DFT results

1. ReTaTiW (space group F-43m): r2SCAN density ρ 15.61 g/cc, decomposition energy ΔE_d (compound minus competing phases) 73 meV per atom, cohesive energy E_c 7.28 eV atom⁻¹, DOS at the Fermi level 0.83 per eV per atom
2. orthorhombic Ni3Sb: PBEsol density ρ 9.97 g/cc, decomposition energy ΔE_d (compound minus competing phases) 5 meV per atom, DOS at the Fermi level 0.73 per eV per atom
3. LaO4Sr2Tl (space group P4/mmm): r2SCAN density ρ 6.88 g/cc, decomposition energy ΔE_d (compound minus competing phases) 270 meV per atom, cohesive energy E_c 5.12 eV atom⁻¹, DOS at the Fermi level 0.17 per eV per atom
4. Au2Be3Pd (space group P4mm): r2SCAN density ρ 11.85 g/cc, decomposition energy ΔE_d (compound minus competing phases) 14 meV per atom, cohesive energy E_c 3.99 eV atom⁻¹, DOS at the Fermi level 0.24 per eV per atom
5. AlGaLi2Mg2N4 (space group P21): r2SCAN+rVV10 density ρ 3.61 g/cc, decomposition energy ΔE_d (compound minus competing phases) 36 meV per atom, cohesive energy E_c 4.23 eV atom⁻¹
6. GeTe (space group Cmc21): r2SCAN+D4 density ρ 5.79 g/cc, decomposition energy ΔE_d (compound minus competing phases) 45 meV per atom [experiment: GeTe (R3m): density 6.14 g/cm³]
7. Cu2Ga8La (space group I4/mmm): r2SCAN density ρ 7.01 g/cc, decomposition energy ΔE_d (compound minus competing phases) 19 meV per atom, cohesive energy E_c 3.45 eV atom⁻¹, DOS at the Fermi level 0.26 per eV per atom
8. CuO4Re (space group P3121): r2SCAN+U density ρ 5.13 g/cc, decomposition energy ΔE_d (compound minus competing phases) 19 meV per atom [experiment: CuO4Re (phase not stated): density 5.7 g/cm³]
9. AsKO7P2 (space group C2): r2SCAN density ρ 2.98 g/cc, decomposition energy ΔE_d (compound minus competing phases) 39 meV per atom, cohesive energy E_c 4.86 eV atom⁻¹
10. LiGeBS4 (space group I-4): r2SCAN density ρ 2.72 g/cc, decomposition energy ΔE_d (compound minus competing phases) 3 meV per atom, cohesive energy E_c 4.06 eV atom⁻¹
11. CaCoO3 (space group Pnma): r2SCAN density ρ 4.86 g/cc, decomposition energy ΔE_d (compound minus competing phases) 73 meV per atom, cohesive energy E_c 5.02 eV atom⁻¹
12. PdPt9Sb2Se6 (space group P1): r2SCAN density ρ 12.23 g/cc, cohesive energy E_c 4.55 eV atom⁻¹, DOS at the Fermi level 0.345 per eV per atom
13. CsFe4Te4 (space group Imm2): r2SCAN density ρ 5.01 g/cc, decomposition energy ΔE_d (compound minus competing phases) 25 meV per atom, cohesive energy E_c 3.52 eV atom⁻¹
14. Be4O7Te (space group F-43m): r2SCAN density ρ 4.20 g/cc, cohesive energy E_c 5.47 eV atom⁻¹ [experiment: density 4.2 g/cm³ (cubic, powder, measured density)]
15. Ag2PdPtS4 (space group Cmmm): r2SCAN density ρ 6.55 g/cc, decomposition energy ΔE_d (compound minus competing phases) 37 meV per atom, cohesive energy E_c 3.71 eV atom⁻¹
16. HgTa2 (space group I4/mmm): r2SCAN density ρ 16.62 g/cc, cohesive energy E_c 5.11 eV atom⁻¹, DOS at the Fermi level 1.023 per eV per atom
17. HfZrO4 (space group P-4m2): r2SCAN density ρ 8.25 g/cc, decomposition energy ΔE_d (compound minus competing phases) 38 meV per atom, cohesive energy E_c 7.64 eV atom⁻¹
18. CoHoSi (space group Pnma): r2SCAN density ρ 8.53 g/cc, decomposition energy ΔE_d (compound minus competing phases) 33 meV per atom, DOS at the Fermi level 0.66 per eV per atom
19. MoO4Sn (space group I41/a): r2SCAN density ρ 5.43 g/cc, decomposition energy ΔE_d (compound minus competing phases) 148 meV per atom, cohesive energy E_c 5.22 eV atom⁻¹
20. In16O17 (space group Cm): r2SCAN density ρ 5.90 g/cc, decomposition energy ΔE_d (compound minus competing phases) 45 meV per atom, cohesive energy E_c 4.17 eV atom⁻¹
21. NiP4Si3 (space group Cm): r2SCAN density ρ 3.16 g/cc, decomposition energy ΔE_d (compound minus competing phases) 161 meV per atom, cohesive energy E_c 4.16 eV atom⁻¹
22. C12Ge2Y3 (space group P-3m1): rev-vdW-DF2 density ρ 4.15 g/cc, decomposition energy ΔE_d (compound minus competing phases) 20 meV per atom, DOS at the Fermi level 0.14 per eV per atom
23. Hf2Pt3TiZn3 (space group Cmcm): r2SCAN density ρ 13.29 g/cc, decomposition energy ΔE_d (compound minus competing phases) -2 meV per atom, cohesive energy E_c 5.19 eV atom⁻¹, DOS at the Fermi level 0.37 per eV per atom
24. InNaSe2 (space group R-3m): r2SCAN+rVV10 density ρ 5.20 g/cc, decomposition energy ΔE_d (compound minus competing phases) -62 meV per atom, cohesive energy E_c 3.30 eV atom⁻¹